DFT results

r²SCAN run on MoPt2 in No. 71 finished: R at λ = 450 nm = 67 %, R at λ = 550 nm = 63 %, R at λ = 633 nm = 60 %, R at λ = 650 nm = 60 %
r²SCAN run on NbPd5Zn in P4/mmm finished: occupation n_4d per Nb atom = 4.0, EF-referenced center of mass of the occupied Nb 4d partial DOS = -3.14 eV, occupation n_4d per Pd atom = 9.3, EF-referenced center of mass of the occupied Pd 4d partial DOS = -3.05 eV, occupation n_3d per Zn atom = 10, EF-referenced center of mass of the occupied Zn 3d partial DOS = -6.95 eV
r²SCAN run on BaAlGe in P63/mmc finished: volume-normalized absorption cross section of a small nanosphere in water (400–700 nm) = 12 μm²/μm³, volume-normalized absorption cross section of a small nanosphere in water (700–1350 nm) = 7.5 μm²/μm³
r²SCAN run on Ti2CuZn5 in No. 139 finished: calculated bandgap = 0.0 eV